First-principles data

Cu₅NiO₈ (R3̄m)
functional: DFT (PBE)
ρ: 5.834 g cm⁻³
average nearest-neighbor distance: 1.939 Å
unit-cell edge length a: 5.858 Å
c: 14.49 Å
average distance between Ni and its 4 nearest neighbours: 1.921 Å
average distance between Cu and its 4 nearest neighbours: 1.985 Å

NbCrP (Pnma), point defect Zr_{Nb}, 25% Zr substitution
functional: DFT (PBE)
remark: doubtful: the cell's symmetry or starting geometry may have kept it from a lower structure
electronic density of states near the Fermi level (within about 0.4 eV): 0.807 states/eV per atom
spin polarization P close to the Fermi level: 24.20 %
total magnetic moment per cell: 5.371 Bohr magnetons
max. atomic spin moment ms: 1.300 Bohr magnetons

In₃GaAl₂N₆ (P3m1), neutral point defect Al_{In} (site 3 of 3), 36-atom cell, μi = μi(pure element)
functional: PET-OMat-S (machine-learned potential)
formation energy: -3.31 eV

FeNiPt₂ (P4/mmm)
functional: DFT (PBEsol)
net magnetic moment μ: 1.18 μB/atom